We ran r2SCAN on Cu2Ni2Sc3 in C2/m and found that its shear modulus is 26.7 GPa, its Young's modulus E is 73.8 GPa, its Poisson's ratio (μ) is 0.38, its mass density is 5.67 g/cm3, its K is 103 GPa and its Ranganathan–Ostoja-Starzewski anisotropy index is 2.4. When NbS3 in P2_1/c is calculated with r²SCAN+rVV10, the shear modulus is 28.1 GPa, the Young's modulus E is 70.2 GPa, the Poisson's ratio (μ) is 0.25, the mass density is 4.09 g/cm3, the K is 39.3 GPa and the Ranganathan–Ostoja-Starzewski anisotropy index is 3.6. In experiments on NbS3 (distorted ZrSe3 type, P-1), the density is 4.143 g/cm³. When C10H15N5O2 in P-1 is calculated with r²SCAN+rVV10, the shear modulus is 6.1 GPa, the Young's modulus E is 15.8 GPa, the Poisson's ratio (μ) is 0.29, the mass density is 1.45 g/cm3, the K is 11.6 GPa and the Ranganathan–Ostoja-Starzewski anisotropy index is 1.4. We ran r2SCAN on AlLi3O5Si in Pna2_1 and found that its shear modulus is 57.6 GPa, its Young's modulus E is 142 GPa, its Poisson's ratio (μ) is 0.24, its mass density is 2.63 g/cm3, its K is 89.8 GPa and its Ranganathan–Ostoja-Starzewski anisotropy index is 0.07. When B2LaLiO6Rb2 in P2_1/c is calculated with r2SCAN, the shear modulus is 25.3 GPa, the Young's modulus E is 66.2 GPa, the Poisson's ratio (μ) is 0.31, the mass density is 4.00 g/cm3, the K is 56.9 GPa and the Ranganathan–Ostoja-Starzewski anisotropy index is 0.28. When Rb3MnF7 in P4/mbm is calculated with r²SCAN+U, the shear modulus is 13.8 GPa, the Young's modulus E is 36.0 GPa, the Poisson's ratio (μ) is 0.30, the mass density is 3.93 g/cm3, the K is 30.1 GPa and the Ranganathan–Ostoja-Starzewski anisotropy index is 2.4. When Au2Fe3 in I4/mmm is calculated with r2SCAN, the shear modulus is 42.9 GPa, the Young's modulus E is 118 GPa, the Poisson's ratio (μ) is 0.38, the mass density is 13.1 g/cm3, the K is 160 GPa and the Ranganathan–Ostoja-Starzewski anisotropy index is 1.5. When CuInSe4Y2 in Cmcm is calculated with r²SCAN+rVV10, the shear modulus is 27.1 GPa, the Young's modulus E is 69.3 GPa, the Poisson's ratio (μ) is 0.28, the mass density is 5.58 g/cm3, the K is 52.5 GPa and the Ranganathan–Ostoja-Starzewski anisotropy index is 0.50. We ran r2SCAN on As2Mg2Zn in Ibam and found that its shear modulus is 32.6 GPa, its Young's modulus E is 83.6 GPa, its Poisson's ratio (μ) is 0.28, its mass density is 4.44 g/cm3, its K is 64.3 GPa and its Ranganathan–Ostoja-Starzewski anisotropy index is 1.7. We ran r²SCAN+rVV10 on BiCa2Cs2Sb in P4mm and found that its shear modulus is 8.7 GPa, its Young's modulus E is 22.6 GPa, its Poisson's ratio (μ) is 0.30, its mass density is 4.31 g/cm3, its K is 19.0 GPa and its Ranganathan–Ostoja-Starzewski anisotropy index is 1.9. When AgBaCaF7 in P2_1/c is calculated with r2SCAN, the shear modulus is 20.0 GPa, the Young's modulus E is 53.0 GPa, the Poisson's ratio (μ) is 0.32, the mass density is 4.64 g/cm3, the K is 50.0 GPa and the Ranganathan–Ostoja-Starzewski anisotropy index is 0.98. We ran r2SCAN on Co2Fe3 in I4/mmm and found that its shear modulus is 107 GPa, its Young's modulus E is 272 GPa, its Poisson's ratio (μ) is 0.27, its mass density is 8.24 g/cm3, its K is 196 GPa and its Ranganathan–Ostoja-Starzewski anisotropy index is 0.53. When FeLaN3 in P-1 is calculated with r2SCAN, the shear modulus is 47.9 GPa, the Young's modulus E is 126 GPa, the Poisson's ratio (μ) is 0.31, the mass density is 5.94 g/cm3, the K is 99.0 GPa and the Ranganathan–Ostoja-Starzewski anisotropy index is 2.2. We ran r2SCAN on CTi2 in Pnma and found that its shear modulus is 93.6 GPa, its Young's modulus E is 237 GPa, its Poisson's ratio (μ) is 0.26, its mass density is 4.50 g/cm3, its K is 167 GPa and its Ranganathan–Ostoja-Starzewski anisotropy index is 0.32. We ran r²SCAN+U on Bi6VO8(PO4)2 in C2 and found that its shear modulus is 39.0 GPa, its Young's modulus E is 96.8 GPa, its Poisson's ratio (μ) is 0.24, its mass density is 7.95 g/cm3, its K is 59.9 GPa and its Ranganathan–Ostoja-Starzewski anisotropy index is 0.82. When BaGa2GeIn in Imm2 is calculated with r2SCAN, the shear modulus is 23.4 GPa, the Young's modulus E is 60.7 GPa, the Poisson's ratio (μ) is 0.30, the mass density is 6.25 g/cm3, the K is 49.5 GPa and the Ranganathan–Ostoja-Starzewski anisotropy index is 1.7.